Q: What does PBEsol give for interstitial Hf in zinc-blende SiGe in F-43m (an ordered alloy, in the lowest form on its migration path) (remark: not checked against measurements)?
A: The minimum principal component of the elastic dipole tensor for q = 0 (positive = expansive) is 6.2 eV, the intermediate eigenvalue of the elastic dipole tensor in charge state 0 (positive for lattice expansion) is 6.8 eV and the highest principal component of the elastic dipole tensor, P_max (charge state 0, positive for expansion of the host) is 6.8 eV.